First-principles data

| formula | symmetry | functional | nearest neighbours (Mo–O) [Å] | nearest neighbours (Th–O) [Å] | nearest neighbours (Ba–O) [Å] |
|---|---|---|---|---|---|
| Ba2ThMoO6 | I4/m, no. 87 | r2SCAN+U | 2.02 | 2.27 | 2.81 |